Formula; Space group; Theory; Remark; Largest local moment [μ_B]; μ0M [T]; Energy by which FM order is favored over the best competing order [meV per magnetic atom]
Li3FeAl2O6; C2/m; hybrid DFT (HSE06); the magnetic order is undecided; 4.02; 0.00; 0.0